Simulation summary

When the (112) surface of TaMnPd6 (P4/mmm) is calculated with DFT (r2SCAN), the electron work function is 4.8 eV.
We ran r2SCAN+rVV10 on a (01-12) slab of Y₃CSe₂ (P-3m1) and found that its electron work function is 2.7 eV.
We ran DFT (r2SCAN) on a (0 0 1) slab of Li₃ZnAl₂ (P2₁/m) and found that its electron work function is 4.0 eV.
When a (3 1 -1) slab of La₂C₂Se (C2/c) is calculated with DFT (r2SCAN), the electron work function is 2.6 eV.
When a (1 3 1) slab of HfZr₂C₂ (C2/m) is calculated with DFT (r2SCAN), the electron work function is 3.5 eV.
We ran r2SCAN+rVV10 on the (01-11) surface of Fe5Sn (P-3m1) and found that its electron work function is 4.1 eV.
We ran DFT (r2SCAN) on a (1 0 1) slab of Zr₂Mo₂C₃ (C2/m) and found that its electron work function is 3.7 eV.
We ran DFT (r2SCAN) on a (1 1 2) slab of MgAlSi (Pnma) and found that its electron work function is 4.0 eV.
We ran r2SCAN+rVV10 on a (1 3 1) slab of Zr₂Se₃ (C2/m) and found that its electron work function is 3.9 eV.
We ran DFT (r2SCAN) on a (1 1 1) slab of Sr₂CuGa₃ (Fmmm) and found that its electron work function is 3.2 eV.
We ran DFT (r2SCAN) on a (3 3 1) slab of purple plague (AuAl₂) (Fm-3m) and found that its electron work function is 4.5 eV.
We ran DFT (r2SCAN) on a (1 1 0) slab of NiZn₄ (I4/m) (spin-unpolarized) and found that its electron work function is 3.8 eV.